Task: estimate the rev-vdW-DF2 result for a neutral P antisite on the B site (next to 4 P) in AsB6P3Sb2 [Cm, no. 8] (36-atom simulation cell, with respect to the elemental phases) (remark: doubtful: it includes the strain energy of another functional's geometry).
Answer: formation energy E_f 2.57 eV

Q: What does r2SCAN+rVV10 give for Al3As3In4P4 [Cm, no. 8]?
A: The computed maximum gap around the Fermi energy is 1.316 eV and the computed energy gap between occupied and unoccupied states is 1.316 eV.